Formula	Symmetry	Case	Method	Remark	Result
orthorhombic PdTa2O6	Cmmm	-	SevenNet-0 (machine-learned potential)	-	formation energy per atom -2.18 eV atom⁻¹
monoclinic LiSeAsS	Cm	(100) plane strained biaxially by -0.5%	DFT-PBEsol	-	calculated electronic band gap 0.43 eV
rhombohedral MoH3F3	R3m	at 12 GPa	DFT (LDA)	-	effective mass of electrons 2.44 m₀
tetragonal Cd2AlO4	I4/mmm	-	SevenNet-l3i5 (machine-learned potential)	-	bulk modulus K 154 GPa
rhombohedral Ag2TaNbO6	R3	-	DFT-PBEsol	-	cell volume per atom 12.0 A^3/atom
cubic Kr	Fm-3m	at 6 GPa	r2SCAN+D3(BJ)	-	median optical transition energy E_med 13.36 eV
tetragonal Ag5Al4	I4/mmm	-	EAM (force field)	-	cell volume per atom 16.7 A^3/atom
trigonal MoPt3Si5	P3m1	-	DFT-r2SCAN	-	C33 259.6 GPa; C44 34.23 GPa; ν_H 0.405; v_L (polycrystal) 4.844 km s⁻¹; polycrystalline shear wave velocity 1.935 km s⁻¹; Θ_D (elastic) 257.6 K
monoclinic SnMoSe3Te	Pm	-	DFT-HSE06	-	DOS within ~0.2 eV of E_F 0.286 states/eV per atom
tetragonal GeSn2Zn3O6	P4mm	-	rev-vdW-DF2	-	directionally averaged hole effective mass (harmonic mean) 0.876 m₀
tetragonal K4WO5	I4	(110) plane strained biaxially by -1%	DFT-r2SCAN	-	cell volume per atom 17.3 A^3/atom
Hf4Ga3Al	Pmm2	-	PET-OMat-S (machine-learned potential)	-	formation energy per atom -0.47 eV atom⁻¹
rhombohedral LiNiC2O6	R-3	-	DFT-PBEsol	-	DOS within ~0.2 eV of E_F 0.479 states/eV per atom; spin polarisation in the vicinity of the Fermi level 100 %
tetragonal Mg4Sb2N	I4/mmm	-	DFT-PBEsol	-	bulk modulus K 67 GPa
orthorhombic POI3	Pmn21	[001] axis strained uniaxially by +1.5%	PBEsol+D3	doubtful: it relaxed to a cell whose proportions differ from the given one's by over 8%	tension-positive uniaxial stress 0.127 GPa
Ag5PO4F2	Amm2	-	SevenNet-l3i5+D3(BJ) (machine-learned potential)	-	formation energy per atom -1.04 eV atom⁻¹